Y7Ni2Te2 (space group Imm2) by PET-OMat-S (machine-learned potential) -> G<sub>VRH</sub> 30.05 GPa, VRH Young's modulus 76.99 GPa, ν<sub>H</sub> 0.281, polycrystalline longitudinal elastic wave velocity v<sub>l</sub> 4.169 km/s, polycrystalline transverse sound velocity 2.301 km/s, θ<sub>D</sub> from the mean sound velocity 256.2 K
Cr<sub>4</sub>Fe<sub>5</sub> (space group I4/mmm, #139), Co at the Cr position, 1 in 12 by DFT (r2SCAN) (remark: doubtful) -> D(E) averaged from about 0.4 eV below to about 0.4 eV above E<sub>F</sub> 0.598 states/eV per atom, spin polarization ratio near the Fermi energy -3.04 %, total spin moment per cell 37.52 Bohr magnetons, maximum atom-resolved spin moment 2.796 Bohr magnetons
AgSn2InTe4 (space group P2/m), neutral Ag interstitial, 32-atom cell by v2-sregTM -> D(E) averaged from about 0.4 eV below to about 0.4 eV above E<sub>F</sub> 0.361 states/eV per atom
SrPd<sub>6</sub>Sb<sub>4</sub> (space group P-6m2, #187), neutral vacancy on the Pd sublattice (11-fold site), 33-atom cell by hybrid DFT (HSE06) -> D(E) averaged from about 0.4 eV below to about 0.4 eV above E<sub>F</sub> 0.361 states/eV per atom
KICl<sub>2</sub> (space group P6<sub>3</sub>/mmc, #194), Rb at the K position, 1 in 8 by DFT (LDA) (remark: doubtful: it includes the strain energy of another functional's geometry) -> substitution energy E<sub>sub</sub> -0.02 eV
InAl2Sb3 (space group C2), (100) surface, 20.0 Å film by DFT (PBEsol) -> theoretical energy gap 0.64 eV
VSn2Se6 (space group C2/m), sheet, 1 layer by PBEsol+DMFT (remark: doubtful: the cells may differ in a second way, such as a distortion that only some of them made, so their differences needn't come from the stated change) -> theoretical energy gap 0.00 eV
V₂TiMoO₈ (001) (space group #71), 9.8-Å-thick slab by DFT (r2SCAN) -> γ<sub>surf</sub> 0.60 J m⁻²
Ta4C2SbAs (space group P-6m2), (11-20) surface, 5.0 Å film by DFT (PBEsol) -> γ<sub>surf</sub> 2.31 J m⁻²
Pd2CuIn (space group I4/mmm), (100) surface, 8.1 Å film by DFT (PBEsol) -> D(E) averaged from about 0.2 eV below to about 0.2 eV above E<sub>F</sub> 0.419 states/eV per atom
α-Zn<sub>3</sub>P<sub>2</sub> by r²SCANh -> theoretical largest E<sub>g</sub> near the Fermi energy 1.233 eV, theoretical electronic gap between occupied and empty levels 1.233 eV [measured: band gap = 1.5 eV]
In2Ga3PSb4 (space group R3m), (11-20) surface, 8.7 Å film by hybrid DFT (HSE06) (remark: doubtful: it includes the strain energy of another functional's geometry) -> γ<sub>surf</sub> 0.36 J m⁻²